First-principles data

Crystal  Space group  System  Functional  Result
KYS2  R-3m  (11-20) face, 4.0 Å film  DFT (PBE)  mean distance to the nearest neighbour 2.738 Å; distance between the film's outermost nuclei 2.331 Å; shortest distance between two atoms 2.583 Å
PdIn2  -  (010)-cut slab, about 7 Å thick ({100} on the underlying tetragonal axes), with Sn for the outermost In  DFT (PBEsol)  mean distance to the nearest neighbour 2.819 Å; height between the outermost atoms 5.631 Å; distance from a replaced site to the nearest atom of the rest of the film 2.971 Å